compound & space group & case & method & remark & total magnetization of the cell [μB] & largest on-site spin moment [μB] \\
\hline
GaAlO3 (gallium aluminum oxide) & R-3 & Cd_Ga center, 1 in 8 & DFT-PBE & doubtful: a missing or small moment may come from starting with too little spin, or none & 0.000 & 0.000 \\
K8LiAlP4 & C2/m & Ge substituting for P (8-fold site), 12.5% Ge & DFT-PBE & doubtful: the moment doesn't fit the electron count, so bands are partly filled on this k-mesh & 1.111 & 0.151 \\
GaAlBAs3 & P3m1 & neutral V_Ga center, 24-atom cell & DFT-PBE & doubtful: the moment doesn't fit the electron count, so bands are partly filled on this k-mesh & 0.813 & 0.186 \\
body-centered tetragonal Li3BN2 & - & neutral V_B center, 24-atom cell & DFT-PBEsol & - & 1 & 0.314 \\
Al6P3As2Sb & P3m1 & Si_As center (site 2 of 2), 12.5% Si & DFT-PBE & doubtful: the moment doesn't fit the electron count, so bands are partly filled on this k-mesh & 0.556 & 0.048 \\
α-Si3N4 & P31c & Bi substituting for Si (site 1 of 2), 1 in 12 & DFT-PBE & - & 0.999 & 0.226 \\
ScZnAlO4 (scandium zinc aluminum oxide) & R3m & In_Zn center, under -3% of biaxial strain in the (0001) plane (on the ordered crystal's own axes), 1 in 4 & DFT-PBEsol & doubtful & 0.125 & 0.011 \\
Sr3SeTe2 & P-6m2 & neutral V_Sr center (next to 6 Te), 24-atom cell & DFT-PBEsol & doubtful: the moment doesn't fit the electron count, so bands are partly filled on this k-mesh & 0.555 & 0.041 \\
CuBS2 & I-42d & I substituting for S, 1 in 16 & DFT-PBE & - & 1 & 0.071 \\
nitratine (NaNO3) & - & Hg_Na center, 1 in 8 & DFT-PBE & - & 0.998 & 0.392 \\
BaTiO3 (barium titanium oxide) & Cmm2 & N_O center (6-fold site), under +2.4% of biaxial strain in the (110) plane, 1 in 18 & DFT-r2SCAN & - & 1 & 0.625 \\
2H-SiC & - & Al_Si center, under -0.5% of biaxial strain in the (0001) plane, 5.56% Al & DFT-PBE & doubtful & 0.338 & 0.027 \\